Simulation summary

Compound	Symmetry	Case	Theory	Remark	Result
beta-gallia	C2/m	Re_Ga, on the Ga site with 6 O neighbours at a mean 2.00 Å, net spin 0 μB at charge +4 and 1 μB at charge +3, in a metastable form at charge +4	DD-r2SCAN	the carrier changes its orbital on the way; the host also self-traps holes; such barriers missed their lab check, and real ones can be far lower	classical capture barrier from the configuration-coordinate curves (hole capture at charge +3) 0.02 eV; Marcus capture barrier (hole capture at charge +3) 0.02 eV
monoclinic ZrO2	P21/c	As on O's site, on the O site with 4 Zr neighbours at a mean 2.21 Å, net spin 0 μB at charge +3 and 1 μB at charge +2, in a metastable form at charge +2	r²SCAN	it has rearranged away from the named sites; one charge is never the lowest (negative U); from an extrapolated curve; such barriers missed their lab check, and real ones can be far lower	classical capture barrier from the configuration-coordinate curves (electron capture at charge +3) 0.00 eV; Marcus capture barrier (electron capture at charge +3) 0.01 eV
wurtzite AlN	P63mc	Si on Al's site next to a vacancy of N, net spin 1 μB at charge -1 and 0 μB at charge -2, in a metastable form at charge -1	r²SCAN	one charge is never the lowest (negative U); such barriers missed their lab check, and real ones can be far lower	classical capture barrier from the configuration-coordinate curves (electron capture at charge -1) 0.00 eV; Marcus capture barrier (electron capture at charge -1) 0.00 eV; Marcus capture barrier (hole capture at charge -2) 2.31 eV
wurtzite GaN	P63mc	K on Ga's site, net spin 0 μB at charge +2 and 1 μB at charge +1	HISS	the spin is unsure; may be a broken-symmetry spin state; the carrier's state changes on the way, so the curve is extrapolated; from an extrapolated curve; such barriers missed their lab check, and real ones can be far lower	classical capture barrier from the configuration-coordinate curves (electron capture at charge +2) 2.05 eV
HfZrO4 (HZO)	Pc	Y_Zr–H_i complex, net spin 1 μB at charge -1 and 0 μB at charge -2, in a metastable form at charge -1	DD-r2SCAN	one charge is never the lowest (negative U); such barriers missed their lab check, and real ones can be far lower	classical capture barrier from the configuration-coordinate curves (electron capture at charge -1) 0.12 eV; Marcus capture barrier (electron capture at charge -1) 0.20 eV